Q: What does BEEF-vdW give for S replacing Se (S_{Se}) (3-fold site) in LaZr4Se8 [R-3m, rhombohedral] (on 1 of 16 sublattice sites) (remark: doubtful: it includes the strain energy of another functional's geometry)?
A: The substitutional energy is -0.42 eV.

Task: estimate the LDA result for Zn replacing Al (Zn_{Al}) (site 1 of 2) in aluminium hydride [Cmcm, orthorhombic] (on 1 of 18 sublattice sites) (remark: doubtful: the moment doesn't fit the electron count, so bands are partly filled on this k-mesh).
Answer: total spin magnetic moment of the cell 0.545 Bohr magnetons and largest local magnetic moment (spin contribution) 0.039 Bohr magnetons

Q: What does PET-OMat-S (machine-learned potential) give for Hf4AlGaN2 [P2/m, monoclinic]?
A: The cell volume per atom is 15.7 A^3/atom.

Q: What does r²SCAN give for PdGe3P2 [P1, triclinic]?
A: The density is 5.718 g/cc, the average nearest-neighbor distance is 2.370 Å, the length of lattice vector a is 5.008 Å, the cell parameter along the b axis is 5.709 Å, the c-axis length is 8.301 Å and the mean interatomic distance between germanium and its 4 nearest neighbouring atoms is 2.426 Å.

Task: estimate the HSE06 result for a neutral Si vacancy (site 4 of 8) in Zr3Ti4NiSi8 [Pm] (32-atom cell).
Answer: density of states within about 0.4 eV of the Fermi energy 0.427 states/eV per atom

Task: estimate the SevenNet-0 (machine-learned potential) result for Y3Sc2InN6 [Cmmm, orthorhombic].
Answer: cell volume per atom 13.5 A^3/atom

Q: What does HSE06 give for a neutral Ba vacancy in Ba2SrZn2Ga2 [R-3m] (28-atom cell, from the pure elements) (remark: doubtful: it includes the strain energy of another functional's geometry)?
A: The E_form is 1.90 eV.

Q: What does rev-vdW-DF2 give for neutral interstitial Si (Si_{i}) in Sr2Rh2GeSi [P4mm, tetragonal] (relative to the pure elements, supercell of 24 atoms) (remark: doubtful: it includes the strain energy of another functional's geometry)?
A: The E_form is -0.24 eV.

Task: estimate the r²SCAN result for Rh2Si [Pnma, orthorhombic].
Answer: density of states within about 0.4 eV of the Fermi energy 0.637 states/eV per atom

Q: What does HSE06 give for Zr2S3(010) [C2/m, monoclinic] (21.4-Å-thick slab) (remark: doubtful: it includes the strain energy of another functional's geometry)?
A: The surface energy is 0.66 J m⁻².

Q: What does HISS give for the (100) surface of Rb2CaBr4 [C2/m] (12.2 Å film)?
A: The calculated direct gap E_g,dir is 5.733 eV.

Task: estimate the r²SCAN result for MnP-type nickel monogermanide.
Answer: density of states within about 0.2 eV of the Fermi energy 0.270 states/eV per atom